First-principles data

Task: estimate the PBEsol result for IrCu8 (I4/mmm).
Answer: volume 11.7 Å³ per atom

Q: What does PET-MAD-S 1.6 (machine-learned potential) give for NbRh2Pt (P4/mmm)?
A: The volume is 14.8 Å³ per atom.